HSE06 run on KAsF6 in R-3, +1.5% uniaxial strain along [0001] finished: calculated band gap = 8.1 eV
PBEsol run on Zr3TaC in Pm-3m finished: electronic density of states near the Fermi level (within about 0.2 eV) = 0.926 states/eV per atom
BEEF-vdW run on Li2CaTiO4 in I-42m finished: elastic constant C33 = 58.92 GPa, elastic constant C44 = 42.61 GPa, Hill-averaged Poisson ratio = 0.290, polycrystalline longitudinal sound velocity = 6.370 km s⁻¹, S-wave velocity of the polycrystalline material = 3.466 km s⁻¹, Debye temperature (elastic) = 506.6 K
MACE-MPA-0+D3(BJ) (machine-learned potential) run on NaFeO6I in P312 (remark: without LO-TO splitting) finished: highest optical phonon frequency at Γ = 651 cm-1
EAM (force field) run on TiFe2Co2Au in Imm2 finished: shear modulus (VRH average) = 69.94 GPa, modulus of elasticity (Hill average) = 186.0 GPa, maximum zone-centre phonon frequency ω_max of the modelled cell = 418.6 cm-1, mixing enthalpy with respect to F-43m TiCo4Au and F-43m TiFe4Au = -7.169 meV atom⁻¹, Hill-averaged Poisson ratio = 0.330, polycrystalline longitudinal sound velocity = 5.263 km s⁻¹
HSE06 run on Be4Te3O in P-43m finished: cell volume per atom = 17 A^3/atom
PBEsol run on K3NaSiCN4 in Cm (remark: doubtful) finished: hole effective mass mh* harmonically averaged over directions = 3.884 mₑ
r²SCAN+D3(BJ)-ATM+SOC run on ScAg3As2O8 in C2/m, +3% uniaxial strain along [010] finished: calculated band gap = 1.4 eV
r2SCAN run on RaPdCl6 in R-3m finished: formation energy from the elements = -1.4 eV atom⁻¹
PBEsol run on Mg4SbAs7 in P1 (remark: doubtful) finished: total (electronic + ionic) dielectric constant = 12
PBEsol run on Mg2AsN3 in Cmc21 finished: S-wave velocity of the polycrystalline material = 4.298 km s⁻¹, Debye temperature (elastic) = 621.6 K
HSE06 run on SbGaF6 in R-3, on the lattice of SbAlF6 finished: calculated band gap = 5.1 eV